Simulation summary

formula, symmetry, theory, energy of formation [eV per atom]
Li2BaAu3, P6/mmm, r²SCAN+rVV10, -0.55
Mn2Si, P63/mmc, DFT-r2SCAN, -0.26